First-principles data

crystal; system; functional; result
the transition state of the gas-phase reaction Si(CH3)2(N(CH3)2)2 + SiH(NH2)3 → SiH(CH3)2(N(CH3)2) + Si(NH2)3(N(CH3)2); "singlet path; second reactant: a molecular model of a hydride on nitride; surface modeled: silicon nitride"; ωB97X-D3(BJ); "Si-N distance (breaking bond) 2.14 Å; Si-N Mayer bond order (breaking bond) 0.47; Si-H distance (breaking bond) 1.97 Å; Si-H Mayer bond order (breaking bond) 0.17; Si-H distance (forming bond) 1.55 Å; Si-H Mayer bond order (forming bond) 0.68"
the third transition state in the aqueous cleavage of the Si-N bond of Si(NH2)2(OH)-N(SiH3)2 (a cluster model of silicon nitride) by water (helped by H3PO4); "3 further explicit waters, etchant at 1 mol/L, associative path; at this point: Si-O forms"; B3LYP-D4/C-PCM; "Si-N distance (bond to the leaving group) 1.745 Å; magnitude of the imaginary frequency 62 cm-1; Si-O distance (forming bond) 2.787 Å; angle between the forming bond and the bond to the leaving group 176 degrees"
fifth intermediate in the aqueous cleavage of the Si-N bond of Si(NH2)2(OH)-NHSiH3 (a cluster model of silicon nitride) by water (helped by H2PO4⁻); "3 further explicit waters, etchant at 1 mol/L, associative path; at this point: adduct"; B3LYP-D4/C-PCM; Si-N distance (bond to the leaving group) 1.728 Å
Si(NHSiH3)2F-NHSiH3 (silicon nitride cluster model) + NH3 in water at the first intermediate of Si-N cleavage; "3 further explicit waters, etchant at 1 mol/L, associative path; at this point: adduct"; B3LYP-D4/C-PCM; "Si-N distance (bond to the leaving group) 1.746 Å; Si-O distance (new bond) 1.792 Å; angle between the new bond and the bond to the leaving group 94 degrees"
second intermediate in the aqueous cleavage of the Si-N bond of Si(OH)2-NH in the ring Si(OH)2NH(SiH2NH)3 (a cluster model of silicon nitride) by water; "3 further explicit waters, in pure water, associative path; at this point: adduct"; B3LYP-D4/C-PCM; Si-N distance (bond to the leaving group) 2.041 Å
the first intermediate in the aqueous cleavage of the Si-N bond of Si(CH3)2(NH2)-NHSiH3 (a cluster model of SiCN) by water (helped by H3PO4); "3 further explicit waters, etchant at 1 mol/L, associative path; at this point: adduct"; B3LYP-D4/C-PCM; "Si-N distance (bond to the leaving group) 1.770 Å; Si-O distance (new bond) 1.958 Å; angle between the new bond and the bond to the leaving group 85 degrees"
gaseous Si(NMe2)3(SH); -; PBE0-D3(BJ); "Si-N distance (centre to ligand) 1.717 Å; Si-S distance (centre to ligand) 2.162 Å; intrinsic atomic orbital charge on the central Si 1.34 e; Bader charge on the central Si 3.06 e"
second transition state in the aqueous cleavage of the Si-N bond of Si(OH)3-NHSi(OH)3 (a cluster model of silicon nitride) by water; "3 further explicit waters, in pure water, associative path; at this point: 2 H transfers"; B3LYP-D4/C-PCM; "Si-N distance (bond to the leaving group) 2.068 Å; magnitude of the imaginary frequency 338 cm-1"